First-principles data

- gas-phase electron-impact dissociative ionization TiCl2I + e⁻ → I⁺ + TiCl2 + 2e⁻: ωB97M-V//ωB97X-D3(BJ) (remark: not checked against measurements; includes a large, rough spin-orbit shift) thermodynamic threshold (T = 0 K) 13.13 eV
- polar Pca2₁ phase of ZrO2 with 18.8 cat.% Ce, stress-free, one quasi-random Zr26Ce6O64 cell, uniform polarization reversal with the polar and spacer layers swapping roles: DFT (LDA) (remark: not checked against measurements) ferroelectric switching barrier 7.4 meV per formula unit, reaction energy of polarization switching, E_final − E_initial, without dopant rearrangement 3.3 meV per formula unit, Ps along c (ΔP/2) 43.4 μC/cm²
- Mo(110)/m-HfO2(010)/Mo(110) stack with 5.6 extra O atoms per nm², O atom (bonded to 2 Hf at 2.18 to 2.22 Å and 2 Mo at 2.19 to 2.25 Å; 1.7 Å into the monoclinic HfO2(010) from the electrode's outer plane) in a stack: LAK ΔSCF on r2SCAN geometries (remark: atoms' shifts narrowly missed their lab check; one small model of the interface; the oxide's binding energies are probably too high) O 1s core-level binding energy referenced to EF and calibrated against one experimental peak 530.52 eV
- bare Mo(110) versus amorphous Si3N4 with 4.3 NH2 and 4.3 NH per nm², initial uptake of MoCl5 after the inhibitor 2,2,6,6-tetramethyl-3,5-heptanedione (enol) (100 Pa; a layer with a one-molecule gap in each cell wherever it stays), precursor at 10 Pa: transition-state theory on rev-vdW-DF2//r2SCAN+rVV10 (no better than guessing on published processes) (remark: this method missed its lab check on sticking probabilities; first steps on ideal surfaces, not a film's selectivity; one patch of a glass that a learned potential made; the limits are for a further step that takes 1 s or no time; the slab has a lower form; this approach missed its lab check on selectivity; uptake on Mo(110) may be too high; uptake on Si3N4 may be too high) lower bound on the uptake rate on Mo(110) relative to that on Si3N4 at 550 °C, as log10 0.4, upper bound on log10 of the uptake-rate ratio, Mo(110) to Si3N4, at 550 °C 1.4
- tetragonal (P42/nmc) Hf0.5Zr0.5O2 with Co on 6.25% of the cation sites and compensating vacancies on 3.12% of the O sites, stress-free, one quasi-random Hf15Zr15Co2O62 cell: HSE06 on r2SCAN+rVV10 geometries (remark: not checked against measurements) ΔE_HOMO relative to the polar Pca2_1 phase, aligned at the anions -0.18 eV, ΔEC relative to the polar Pca21 phase (aligned at the anions) 0.45 eV
- Ba2Nb5O9 (P4/mmm, no. 123), r2SCAN structure: HSE06 + Boltzmann transport with a constant mean free path (remark: the same calculation in r2SCAN missed its lab check; so anisotropic that a polycrystal's value can lie far from the mean) apparent charge-carrier density from the modulus of the mean Hall constant at 295 K 1.65 ×10²² cm⁻³, Hall mobility per nm of mean free path at 295 K 1.16 cm2/V·s
- amorphous Al2O3 with 7.2 OH/nm², reaction O-H* + Mo(NtBu)2(NMe2)2 → O-Mo(NtBu)2(NMe2)* + HNMe2 (Mo(NtBu)2(NMe2)2 = bis(tert-butylimido)bis(dimethylamido)molybdenum) at a full inhibitor layer of (dimethylamino)trimethylsilane (bound by SiMe3(NMe2) + H* → SiC3H9* + C2H7N; 2.7 per nm²), less one molecule per cell,, 1.11 nm² cell, gas at 10 Pa: transition-state theory on rev-vdW-DF2//r2SCAN+rVV10 (remark: not checked against measurements; a surface atom is drawn up, over an unknown barrier; crowded by its periodic images; from a constrained structure, not a true saddle; one patch of a glass that a learned potential made; the slab has a lower form; the true top may be higher; with estimated vibrations) log10(r_net / s⁻¹) per site at 150 °C, competing reactions neglected -6.6, log10(r_net / s⁻¹) per site at 250 °C, competing reactions neglected -6.5, log10(r_net / s⁻¹) per site at 350 °C, competing reactions neglected -6.3
- Si_Al–C_N pair at the 180° (21-30) domain wall in wurtzite AlN, an IDB* with a kink every 2½ cells, whose step moves those kinks, charge 0, defect at (0.333, 0.667, 0) and (0.333, 0.667, -0.5) of the non-polar parent's cell, one defect per 82 Å² of wall: r2SCAN+rVV10 (remark: not checked against measurements) domain-wall step barrier through the defect, easier direction 0.492 eV, migration barrier for the domain-wall step through the defect, harder direction 1.220 eV, Ea for domain-wall motion past the defect (overall, easy direction) 1.205 eV, highest overall energy barrier for domain-wall motion past the defect in the harder direction 2.034 eV, clean-wall barrier for an equal wall area 1.025 eV